ZrMoAl6 (P4/mmm)
functional: r2SCAN
magnetization M: 0.00 μB/atom

KBa2As (P-3m1)
functional: r2SCAN
remark: the magnetic order is undecided
magnetization M: 0.18 μB/atom